{"compound": "tungsten", "space_group": "Im-3m, cubic", "system": "under uniaxial strain perpendicular to (110), in-plane lattice parameters fixed", "method": "r2SCAN", "volumetric strain at a tensile strain of 18% [%]": 18.0, "volumetric strain at a tensile strain of 21% [%]": 21.0}
{"compound": "disordered RuO2/Ru(0001) with 3.8 OH nm⁻², a stand-in for ruthenium's native oxide", "system": "inhibitor layer of acetic acid (bound by AcOH + OH* → C2H3O2* + H2O), surface cell area 1.57 nm²", "method": "rev-vdW-DF2//r2SCAN+rVV10", "remark": "r2SCAN+rVV10 missed its lab check on layers' densities and losses; its electronic state is in doubt; one patch of a glass that a learned potential made; sensitive to the site", "saturation coverage, until sites run out or further molecules gain over 1.6 eV less than the first [molecules per nm²]": 3.8}
{"compound": "t-Hf0.5Zr0.5O2 (001) slab in vacuum (P42/nmc, 6 cation layers)", "system": "indexed with a = 3.6 Å, b = 3.6 Å, c = 5.2 Å, alternating Hf/Zr planes, -1.5% in-plane biaxial strain, unpassivated", "method": "r2SCAN+rVV10", "remark": "not checked against measurements; the k-mesh can miss a band edge", "mean IE of the two faces [eV]": 7.81, "electron affinity E_vac − EC (avg. of both sides) [eV]": 3.60, "calculated bandgap energy (counting any surface states) [eV]": 4.21}
{"compound": "Al-for-Ga substitution with extra H near the interface of a-SiO2 capping a-InGaZnO4 (model 2)", "system": "a-InGaZnO4 side of interface 1, d = 6.4 Å", "method": "HSE06", "remark": "one site in one model; not checked against measurements", "binding energy (positive if bound) relative to interstitial H 5.0 Å into the amorphous InGaZnO4, Fermi level at the VBM of amorphous InGaZnO4 [eV]": 0.65, "binding energy (positive if bound) relative to interstitial H 5.0 Å into the amorphous InGaZnO4, Fermi level at mid-gap of amorphous InGaZnO4 [eV]": 0.65, "E_bind (> 0 if bound) relative to interstitial H 5.0 Å into amorphous InGaZnO4, EF at CBM (a-InGaZnO4) [eV]": 0.65}
{"compound": "gas-phase dissociation NEtMe2⁺ → CH2NMe2⁺ + CH3", "system": "parent molecule: ethyldimethylamine", "method": "ωB97M-V//ωB97X-D3(BJ)", "remark": "not checked against measurements", "energy change on dissociation at 0 K [eV]": 1.31}
{"compound": "Sc-doped layered hexagonal GaN (8.33% of cation sites, layers held flat)", "system": "on a wurtzite-phase (0001) template at +3% epitaxial strain, single quasirandom Ga44Sc4N48 supercell", "method": "r2SCAN+rVV10", "remark": "not checked against measurements", "a [Å]": 3.302, "c-axis lattice parameter [Å]": 4.739}
{"compound": "amorphous Ga-Zn oxide (Ga:Zn = 2:1)", "system": "O atom (bonded to 1 Ga and 2 Zn; 3.07 Å from the defect) at an O vacancy (charge 0; the missing O was bonded to 2 Ga and 1 Zn; nearest metals Ga at 1.5 Å, Ga at 1.7 Å, Zn at 2.2 Å, Ga at 3.2 Å and Ga at 3.3 Å)", "method": "r2SCAN", "remark": "such values missed their lab check; a learned potential made the glass", "¹⁷O quadrupolar coupling constant C_Q [MHz]": 5.16, "EFG tensor asymmetry": 0.77}
{"compound": "dissociation of adsorbed CH3NC(CH3)NCH2 into CH3NC(CH3)NCH* and H* on Al-terminated RuAl(100)", "method": "optB88-vdW//rev-vdW-DF2", "remark": "not checked against measurements", "ΔE_rxn (species adsorbed separately) [eV]": 0.94}
{"compound": "gaseous CFBr2I", "system": "name: dibromofluoroiodomethane", "method": "binary-encounter-Bethe (BEB) theory on Hartree-Fock orbitals with an ωB97M-V threshold", "remark": "not checked against measurements", "total electron-impact ionization cross section at 10 eV [Å²]": 0.0355, "total electron-impact ionization cross section at 12 eV [Å²]": 0.741, "total electron-impact ionization cross section at 15 eV [Å²]": 2.98, "total electron-impact ionization cross section at 20 eV [Å²]": 6.47, "total electron-impact ionization cross section at 30 eV [Å²]": 10.9, "total electron-impact ionization cross section at 50 eV [Å²]": 14.2}
{"compound": "Ru6 cluster adsorbed on monolayer WSe2", "system": "adsorbed without reacting with the surface", "method": "rev-vdW-DF2", "remark": "the same calculation in r2SCAN+rVV10 missed its lab check; its magnetic state differs between methods", "energy of the heaped or upright form less the flat-lying form [eV]": -1.54}
{"compound": "reaction MoO2Cl2* + H* → MoO2Cl* + HCl* on the Mo(111) surface", "method": "r2SCAN+rVV10//rev-vdW-DF2", "remark": "the same calculation in rev-vdW-DF2 missed its lab check; probably too high; only an estimate, as no saddle converged; a reactant or product has no intact minimum", "Ea relative to separately adsorbed reactants [eV]": 2.88}
{"compound": "InGaZnO4 glass", "system": "reaction In-O + H2O → In-OH + H-O of one molecule with one In-O bond, site: one bond selected for low TS energy, length: 2.13 Å, attacked In neighbours: 5 O, leaving O neighbours: 1 Ga + 2 In, angles to the bond at O: 94°, 120°", "method": "r2SCAN+rVV10", "remark": "this method missed its lab check on reaction energies; a learned potential made the glass; other bonds change too; the search is unsure in glasses with a metal; the attacked bond doesn't fully break", "ΔrG at 25 °C and gas partial pressures of 1 bar each [eV]": 0.45, "ΔrG at 400 °C and gas partial pressures of 1 bar each [eV]": 1.09, "ΔrG at 900 °C and gas partial pressures of 1 bar each [eV]": 1.92}
{"compound": "m-hafnium oxide", "system": "In–vacancy defect pair (In_{Hf}–V_{O}), charge -2, spin 1/2, on the O site with 3 Hf at a mean 2.08 Å, about C1 symmetry, nucleus: Hf with 6 O at 2.10 to 2.24 Å, with the most spin", "method": "HSE06", "net unpaired spin inside the atomic Voronoi polyhedron [electrons]": 0.377, "s-orbital spin population in the atom's PAW sphere [electrons]": 0.002, "integrated p spin density inside the atomic PAW sphere [electrons]": 0.004, "integrated d spin density inside the atomic PAW sphere [electrons]": 0.290}
{"compound": "bare Cu(100)", "system": "ordered monolayer of the thiol C10H5F17S (R-SH → RS* + ½ H2, R = 1H,1H,2H,2H-perfluorodecyl), 2.63 molecules per nm², 1 per cell", "method": "BEEF-vdW on rev-vdW-DF2 geometries", "remark": "this kind of calculation missed its lab check; without the metal adatoms that real thiolates bind; such changes were mostly too negative", "coating-induced work function change [eV]": -0.81}
{"compound": "N_O defect in a-In-Ga-Zn-O with a cation ratio of In:Ga:Zn = 1:4:1", "system": "at an O site with original Ga–O bond lengths of 1.85, 1.91 and 2.01 Å, EF at the CBM, referenced to ½N2 and ½O2", "method": "r2SCAN", "remark": "a learned potential made the glass; not checked against measurements, and a related check on crystals missed; one site in one model", "ΔEf (charge +1) [eV]": 4.68, "ΔEf (charge -1) [eV]": 3.78}
{"compound": "S substituting for Si at the coincidence interface of B20 CoSi(001) with Ru(0001)", "system": "one solute atom per 0.96 nm², with Ru strained 2.5% and -1.4% to fit a 5:15 surface-cell match at 11.6° rotation", "method": "RPBE", "remark": "not checked against measurements; an idealized interface, with no sites tried inside the Ru; the interface was relaxed in a higher electronic state", "impurity segregation energy at the most favourable site with respect to a substitutional lattice site in bulk CoSi (negative = exothermic) [eV]": -1.06}
{"compound": "single Ru dopant replacing a host atom 2.2 Å under the Rh(111) surface", "method": "RPBE on rescaled rev-vdW-DF2 geometries", "remark": "the same calculation in rev-vdW-DF2 missed its lab check on pure metals", "formation energy of substitutional Ru on the Rh site (referenced to the elemental solids) [eV]": -0.07, "impurity segregation energy, E(this site) − E(same site type 4.3 Å deep) [eV]": -0.10}
{"compound": "reaction CpH* → (Cp)* + H* on Si-terminated tetragonal MoSi2(112)", "method": "rev-vdW-DF2", "remark": "not checked against measurements; the surface itself rearranges", "ΔE_rxn (species adsorbed separately) [eV]": 0.27}
{"compound": "diamond cubic silicon", "system": "substitutional Ag, lowest formation energy configuration for each q", "method": "HSE06", "remark": "the spin is unsure; one charge would lose its carrier to a band", "charge-state transition level (-/2-) referenced to the VBM [eV]": 1.14, "∂(ε(-1/-2) − E_VBM)/∂P [meV/GPa]": 6, "∂(E_CBM − ε(-1/-2))/∂P [meV/GPa]": -24}
{"compound": "amorphous In-Ga-Zn-O (In:Ga:Zn = 1:1:2)", "system": "Zn atom (neighbours O at 1.93, 1.94, 1.97 and 2.33 Å; nearest metal Zn at 2.59 Å; 2.06 Å from the defect) at an O vacancy (charge +1; the missing O was bonded to 1 Ga and 3 Zn; nearest metals Ga at 1.8 Å, Zn at 2.1 Å, Zn at 2.2 Å, Zn at 2.2 Å and In at 2.9 Å)", "method": "HSE06 on r2SCAN geometries", "remark": "a learned potential made the glass; it may ionize in a larger cell; this form is never the stable one in HSE06", "s-orbital spin population in the atom's PAW sphere [electrons]": 0.012, "p component of the local spin magnetization in the PAW sphere [electrons]": 0.012, "on-site d spin population (PAW sphere) [electrons]": 0.006}
{"compound": "amorphous In-Ga-Zn-O (In:Ga:Zn = 1:2:1)", "system": "Ga atom (bonded to 4 O; 2.89 Å from the defect) at interstitial H (charge +1; as a hydroxyl; nearest metals Ga at 2.3 Å, Zn at 2.4 Å, Ga at 2.5 Å, Zn at 2.7 Å and Ga at 2.9 Å)", "method": "HSE06 on r2SCAN geometries", "remark": "such values missed their lab check; a learned potential made the glass", "nuclear quadrupole coupling constant C_Q of ⁷¹Ga [MHz]": 32.7}
{"compound": "the reaction Al(C2H5)I2* → AlI2* + C2H5* on Al-terminated Al3Ti(110)", "method": "r2SCAN+rVV10//rev-vdW-DF2", "remark": "this method puts whole depositions too far uphill", "ΔE_rxn (species adsorbed separately) [eV]": 0.25}
{"compound": "Si4O5N2 glass", "system": "reaction Si-N + HF → Si-F + H-N of one molecule with one Si-N bond, attack at Si bearing 3 O and 1 N, on one 1.84 Å bond picked for its low-lying product, the leaving N shared by 3 Si at 110° and 142° to the bond", "method": "r2SCAN+rVV10", "remark": "this method missed its lab check on reaction energies; a learned potential made the glass", "overall reaction energy from the free gas molecule and guest-free glass to the product (negative if downhill) [eV]": -2.89}
{"compound": "single gas-phase pair of neutral P and Lu atoms", "system": "head-on approach along the lowest potential curve found, at the stated c.m. energy", "method": "scalar-relativistic LDA", "remark": "not checked against measurements", "internuclear separation at closest approach for E = 1000 eV [Å]": 0.564, "internuclear separation at closest approach for E = 3000 eV [Å]": 0.3961}
{"compound": "single gas-phase pair of neutral Mg and Y atoms", "system": "zero of energy at infinitely separated atoms, lowest electronic state obtained", "method": "scalar-relativistic ωB97M-V", "remark": "not checked against measurements", "pair potential V(r) at r = 1.1 Å [eV]": 69.56, "pair potential V(r) at r = 1.2 Å [eV]": 48.83, "pair potential V(r) at r = 1.3 Å [eV]": 34.19, "pair potential V(r) at r = 1.4 Å [eV]": 24.22, "pair potential V(r) at r = 1.5 Å [eV]": 17.29, "pair potential V(r) at r = 1.6 Å [eV]": 12.61}
{"compound": "In2O3 (bulk)", "space_group": "Ia-3", "system": "etch reaction 1/2 In2O3(s) + 3 HCl(g) + pyridine(g) → InCl3(py)(g) + 1.5 H2O(g) (py = pyridine)", "method": "r2SCAN+rVV10", "overall reaction energy per atom removed [eV]": -1.55}
{"compound": "reaction Hf(N(CH3)2)2(NH)* → Hf(HN(CH3)2)(N(CH3)2)N* on Hf/N-terminated HfN(100)", "method": "RPBE//rev-vdW-DF2", "remark": "this method puts whole depositions too far uphill; the program warned about an electronic state", "ΔE_rxn (species adsorbed separately) [eV]": 0.64}
{"compound": "gas-phase dissociative ionization e⁻ + MoCl2(PMe3) → MoCl(PMe3)⁺ + Cl + 2 e⁻", "method": "r2SCAN-D4//ωB97X-D3(BJ)", "remark": "not checked against measurements", "thermochemical threshold Eth(0 K) [eV]": 10.49}
{"compound": "hcp Ru(0001) / about 7 Å of melt-quenched RuO2 / hcp Ru(0001) junction", "system": "ground state among 3 small samples only, first-named layer at the bottom, close-packed rows parallel across the stack", "method": "RPBE", "remark": "the same calculation in r2SCAN missed its lab check; a learned potential made the glass; the film has reacted with the leads", "W_sep (rigid) at the weakest rigid cut [J m-2]": 1.66, "work of separation with relaxation, at the weakest rigid cut [J m-2]": 0.89, "unrelaxed separation work between the underlying Ru and the RuO2 [J m-2]": 4.04, "rigid work of adhesion of the RuO2/top Ru interface [J m-2]": 4.12}
{"compound": "ZrSiO4 glass", "system": "reaction Si-O + H2O → Si-OH + H-O of one molecule with one Si-O bond, for a representative 1.64 Å bond between the Si under attack (bound to 4 O) and the leaving-group O (bound to 1 Si and 2 Zr, at 113° and 132° to the bond)", "method": "r2SCAN+rVV10", "remark": "this method missed its lab check on reaction energies; a learned potential made the glass; other bonds change too; the search is unsure in glasses with a metal", "ΔrG at 25 °C and gas partial pressures of 1 bar each [eV]": 0.67, "ΔrG at 400 °C and gas partial pressures of 1 bar each [eV]": 1.31, "ΔrG at 900 °C and gas partial pressures of 1 bar each [eV]": 2.11}
{"compound": "gas-phase DEA reaction ZrF(OH)2 + e⁻ → Zr(OH)2 + F⁻", "method": "B2GP-PLYP-D3(BJ)//ωB97X-D3(BJ)", "remark": "not checked against measurements; a ground state's spin is unsure", "thermochemical threshold Eth(0 K) [eV]": 3.62}
{"compound": "the W-terminated WC-type WC(0001) / bcc W(110) junction", "system": "listed from the bottom up, matched at 14:15 surface cells, strained by up to 1.4%, close-packed rows parallel", "method": "r2SCAN", "remark": "an idealized interface", "interlayer spacing (between the lower WC and the upper W) [Å]": 2.34, "shortest C–W bond length across the WC(bottom)/W(top) interface [Å]": 3.75, "shortest W-W distance (between the lower WC and the upper W) [Å]": 2.69}